Simulation summary

When ordered K2.5Li0.5Sb [R-3m] is calculated with DFT-PBEsol, the bulk modulus is 14 GPa.
When Ag5Pt7 [C2/m] is calculated with EAM (force field), the bulk modulus is 217 GPa.
We ran DFT-PBEsol on ZnNiPdBa [R3m] and found that its bulk modulus is 59 GPa.
We ran PET-OMat-S (machine-learned potential) on AlCo3Si5 [C2/c] and found that its bulk modulus is 140 GPa.